Computed values

N12 run on PtInGa (F4̄3m, cubic) finished: energy of mixing from PtIn2 and PtGa2 in the Fm-3m structure = 52.91 meV/atom
HSE06 hybrid DFT run on Ta₄Mo(100) slab (I4/m, tetragonal), t_film = 10.9 Å finished: computed band gap = 0.00 eV